Task: estimate the GGA-PBEsol result for a film, in (001) orientation, of Co2CuAl (about 8 Å thick (on the ordered crystal's own axes)).
Answer: net magnetization 0.58 μ_B/atom

Q: What does r²SCAN give for a neutral V_Zn center in zinc silicate phase II (28-atom cell)?
A: The maximum site-projected spin moment is 0.221 Bohr magnetons.

Task: estimate the rVV10 result for a neutral Si vacancy (site 1 of 5) in SnSi13 (space group R3) (42-atom cell).
Answer: maximum site-projected spin moment 0.005 Bohr magnetons

Q: What does r²SCAN give for a (100) slab of argutite (germanium oxide) (17.7 Å film)?
A: The surface energy is 1.19 J m-2.

Task: estimate the GGA-PBEsol result for europium(II) oxide (space group Fm-3m).
Answer: mean Fermi speed 1.470 10⁵ m/s and maximum site-projected spin moment 6.516 Bohr magnetons
In the lab, it shows an ordered moment of 6.9 μB (rock salt, for Eu).

Q: What does GGA-PBEsol give for a (010) slab of Al2Ga2P2AsSb (space group Cm) (10.0 Å film)?
A: The avg. NN distance r_NN is 2.394 Å, the geometric slab thickness excluding atomic radii is 9.062 Å and the separation of the closest pair of atoms is 2.318 Å.

Q: What does vdW-DF-cx give for FeCo3 (space group Pm-3m)?
A: The density of electronic states g(E) within roughly 0.2 eV on either side of the Fermi level is 1.110 states/eV per atom, the mean Fermi speed is 2.929 10⁵ m/s, the degree of spin polarisation around E_F is -62.42 % and the maximum site-projected spin moment is 2.524 Bohr magnetons.

Q: What does GGA-PBEsol give for MnCoS2 (space group P-3m1)?
A: The average volume per atom is 12.4 Å3/atom.

Q: What does r2SCAN+D4 give for Mg substituting for Ag in AgCuIn4 (space group I422) (12.5% Mg) (remark: doubtful)?
A: The density of electronic states g(E) within roughly 0.4 eV on either side of the Fermi level is 0.385 states/eV per atom.

Q: What does revPBE give for GaAlO3 (space group R32)?
A: The formation enthalpy is -2.20 eV/atom.

Task: estimate the r²SCAN result for lutetium(III) oxide (space group R-3c).
Answer: electron effective mass 0.41 m_e

Task: estimate the GGA-PBE result for a neutral Se vacancy in ZnSe (space group I-4m2) (under -1% of biaxial strain in the (001) plane, 32-atom cell).
Answer: calculated widest gap in the density of states around E_F 1.614 eV and calculated E_LUMO − E_HOMO 1.614 eV
Experiment gives ZnSe (F-43m) a band gap of 2.7 eV (p-type).